DFT results

Calculations on As on Hf's site in monoclinic HfO2 [P21/c] (charge 0, spin 1/2, about C1 symmetry) with DD-PBE0 on HSE06 geometries (remark: this charge is never the stable one) yield a net unpaired spin on all arsenic atoms combined of 0.34 electrons, a net unpaired spin on all hafnium atoms combined of 0.02 electrons and a net unpaired spin on all oxygen atoms combined of 0.65 electrons.
With PBEsol on HSE06 geometries, we obtain for the N$_\text{O}$–As$_\text{Si}$ center in quartz (O$_{2}$Si) [P3$_{2}$21, No. 154] (charge +1, spin 1/2, about C1 symmetry) a net unpaired spin on all arsenic atoms combined of 0.00 electrons, a net unpaired spin on all nitrogen atoms combined of 0.78 electrons, a net unpaired spin on all oxygen atoms combined of 0.22 electrons and a net unpaired spin on all silicon atoms combined of 0.00 electrons.
Calculations on As on Si's site next to interstitial C in diamond cubic Si [Fd-3m] (charge 0, spin 1/2, about Cs symmetry) with HSE (remark: sensitive to the k-mesh) yield a net unpaired spin on all arsenic atoms combined of -0.01 electrons, a net unpaired spin on all carbon atoms combined of 0.63 electrons and a net unpaired spin on all silicon atoms combined of 0.38 electrons.
Calculations on As on Si's site next to interstitial H in 4H-SiC [P63mc] (4H polytype, charge +1, spin 1/2, on the quasi-cubic site of Si, about Cs symmetry) with HSE (remark: this charge is never the stable one) yield a net unpaired spin on all arsenic atoms combined of 0.38 electrons, a net unpaired spin on all carbon atoms combined of 0.35 electrons, a net unpaired spin on all hydrogen atoms combined of 0.12 electrons and a net unpaired spin on all silicon atoms combined of 0.15 electrons.